Computed values

hydroxylated rutile SnO2(110) with 4.7 terminal and 4.7 bridging OH per nm², surface Sn atom (bonded to 5 O, and to O of the adsorbate; 2.0 Å below the adsorbate-free surface's top heavy atom) beside the adsorbed product of the step OH* + MeSO3H → O3SMe* + H2O, surface coverage 0.78 nm⁻² by HSE06 ΔSCF on r2SCAN+rVV10 geometries (remark: its lab check passed, but had no case like this; its calibration, in a metal, may not carry over; the product may have lower forms) → Sn 3d5/2 core ionization energy (relative to the vacuum level of the surface with no adsorbate, calibrated using one experimental peak) 492.63 eV